DFT results

Task: estimate the r2SCAN+rVV10 result for Ca4Bi2O9 [P-3c1].
Answer: elastic shear modulus 51 GPa and modulus of elasticity in tension 132 GPa

Q: What does r2SCAN give for CsGaS2-mC16 [C2/c]?
A: The elastic shear modulus is 8 GPa and the modulus of elasticity in tension is 21 GPa.

Task: estimate the r2SCAN result for Sc4ZnS2 [Cmcm].
Answer: elastic shear modulus 46 GPa and modulus of elasticity in tension 117 GPa

Q: What does r2SCAN give for Cd3SeS2 [Fdd2]?
A: The elastic shear modulus is 16 GPa and the modulus of elasticity in tension is 45 GPa.